Calculated properties

Zr₃Ti₃Ge₂As (P-62m) (+2% equibiaxial strain in (0001)) was studied in r2SCAN, where its frequency of the lowest Γ-point optical mode (negative values denote imaginary frequencies) equals 133.2 cm⁻¹.
CdZn₃Se₃Te (P3m1) was studied in r2SCAN, where its frequency of the lowest Γ-point optical mode (negative values denote imaginary frequencies) equals 33.39 cm⁻¹, its average lattice thermal conductivity at 300 K equals 6.759 W/(m·K), its κph(300 K) perpendicular to the c axis equals 7.413 W/(m·K) and its orientation-averaged phonon thermal conductivity at 300 K for isotopically pure material equals 6.981 W/(m·K).